DFT results

compound, case, theory, remark, "ΔEB(O 1s, initial state) with respect to the pristine-film O average [eV]", "ΔEB(O 1s, initial state) with respect to the same site in the defect-free cell [eV]"
"In-Ga-Zn oxide (amorphous, 4:2:3 metal atomic ratio)", "O atom (bonded to 1 In, 1 Ga and 2 Zn; 3.59 Å from the defect) at interstitial H (charge -1; as H on metal; nearest metals In at 1.8 Å, In at 2.0 Å, Ga at 2.1 Å, In at 2.6 Å and In at 3.5 Å)", DFT (r2SCAN), "not checked against measurements; a learned potential made the glass; usually not the lowest form at this charge; without the cell's charged background, about 0.2 eV higher per unit of positive charge; with the core hole its sign may differ", 0.25, -0.01
InGaZnO4 (amorphous), "O atom (bonded to 1 In, 2 Ga and 1 Zn; 2.94 Å from the defect) at an O vacancy holding two H (charge +2; as one H on metal and a hydroxyl; the missing O was bonded to 3 In and 1 Ga; nearest metals In at 2.1 Å, In at 2.2 Å, Ga at 2.3 Å, In at 2.4 Å and Ga at 3.4 Å)", DFT (r2SCAN), "not checked against measurements; a learned potential made the glass; without the cell's charged background, about 0.2 eV higher per unit of positive charge; with the core hole its sign may differ", 0.24, -0.23
"In-Ga-Zn oxide (amorphous, 2:1:1 metal atomic ratio)", "O atom (bonded to 1 In, 1 Ga and 1 Zn; 2.84 Å from the defect) at an O vacancy (charge 0; the missing O was bonded to 1 In, 1 Ga and 1 Zn; nearest metals Ga at 1.5 Å, In at 1.7 Å, Zn at 2.0 Å, Ga at 3.1 Å and Zn at 3.5 Å)", DFT (r2SCAN), not checked against measurements; a learned potential made the glass; with the core hole its sign may differ, 0.33, 0.13
"In-Ga-Zn oxide (amorphous, 1:3:2 metal atomic ratio)", "O atom (bonded to 1 In and 2 Ga; to 2 Ga without the defect; 2.57 Å from the defect) at an O vacancy holding one H (charge -1; as H on metal; the missing O was bonded to 2 In and 1 Ga; nearest metals In at 1.4 Å, In at 1.8 Å, Ga at 2.3 Å, Zn at 3.4 Å and Zn at 3.4 Å)", DFT (r2SCAN), "not checked against measurements; a learned potential made the glass; metals trap two of the electrons, and in HSE06 such forms are almost never as stable as charge +1; without the cell's charged background, about 0.2 eV higher per unit of positive charge; with the core hole its sign may differ", -0.15, 0.21